DFT results

- CrO3 (space group Pnma): r2SCAN+rVV10 G-modulus 25 GPa, Young modulus 56 GPa
- PbThMo10Re2Se6S10 (space group P-1): r²SCAN heat of formation -0.86 eV atom⁻¹
- PdGaO2 (space group R-3m): r²SCAN resistivity ρ at 300 K 5.9 μΩ·cm
- Mg2Zn3O8H8Br4Cl2 (space group P-1): HSE computed band gap 2.83 eV
- MnFeO2 (space group P-4m2): r2SCAN+U crystal density 4.70 g/cm^3, energy above the convex hull of competing phases 52 meV atom⁻¹
- cubic Ti2C(111) surface: r²SCAN E_surf 2.46 J/m²
- AgAlSi2AsP3 (space group P1), (02-1) surface: r²SCAN (remark: may be polar) E_surf 0.82 J/m²
- Sc3Ru4In (space group Im-3m): r²SCAN (remark: the magnetic order is undecided) maximum local magnetic moment 0.24 Bohr magnetons, μ_0M_s 0.07 T, spin polarization ratio at the Fermi energy (absolute value) 32 %, E(lowest non-FM order) − E(FM) 1 meV per magnetic atom
- Ga2TiO5 (space group Pnma): r²SCAN net magnetization 0.00 Bohr magnetons per atom
- RbPbF3 (space group R3c): r²SCAN mean atomic volume 20.5 Å³/atom
- Be3Sc2Th3O12 (space group Ia-3d): r²SCAN G-modulus 98 GPa, Young modulus 250 GPa
- Cs3WPTe3 (space group Pnma): r2SCAN+rVV10 crystal density 4.86 g/cm^3, cohesive energy 3.46 eV atom⁻¹
- CsFeF6 (space group R-3), (11-20) surface: r2SCAN+U E_surf 0.10 J/m²
- PdGa2 (space group Fm-3m): r²SCAN G-modulus 19 GPa, Young modulus 55 GPa
- IrPtSb3 (space group R-3): r²SCAN crystal density 11.05 g/cm^3, energy above the convex hull of competing phases 121 meV atom⁻¹, cohesive energy 4.42 eV atom⁻¹, total density of states (TDOS) at EF 0.34 per eV per atom
- Tl3VO5 (space group P4/nmm): r2SCAN+U crystal density 7.81 g/cm^3, energy above the convex hull of competing phases 121 meV atom⁻¹
- TiNi3 (space group P6_3/mmc): r²SCAN mean atomic volume 11.4 Å³/atom
- Tl4AgGaTe4 (space group P-42m): r²SCAN bulk elastic modulus 20 GPa
- Ca4ZnSi7 (space group C2): linear response in r2SCAN electron-phonon coupling constant 0.39
- Mg4V2O9 (space group P-3c1): HSE largest principal value of the lattice thermal conductivity tensor at 300 K (HSE06, phonon BTE) 5.42 W/m-K
- FeCoBeAl (space group P4mm): r²SCAN heat of formation -0.24 eV atom⁻¹
- Fe5CoB2 (space group Pmn21), (211) surface: r²SCAN E_surf 2.61 J/m²
- CuAsTeSe (space group Pnma), temperature: 300: Boltzmann equation in r2SCAN+rVV10 lattice thermal conductivity (κxx + κyy + κzz)/3 at 300 K (r2SCAN, BTE) 1.99 W/m-K, lattice thermal conductivity along the least conductive direction at 300 K (BTE, r2SCAN) 0.87 W/m-K, κL anisotropy (max/min) at 300 K from the r²SCAN phonon BTE 3.09, r2SCAN BTE mode-averaged phonon linewidth normalized by frequency at 300 K 3.01 %, proportion of κL due to wave-like phonon tunnelling at 300 K (Boltzmann equation, r2SCAN) 5.59 %
- Y2Bi12O14(TeO3)4Te2S(100) surface (space group Fmm2): r2SCAN+rVV10 E_surf 0.25 J/m²